Computed values

Compound  Symmetry  Method  Result
MoS2  P-6m2, no. 187  revPBE0  theoretical band gap 2.48 eV
BaScS2F  P4/mmm, no. 123  PET-MAD-S 1.6 (machine-learned potential)  bulk modulus 73 GPa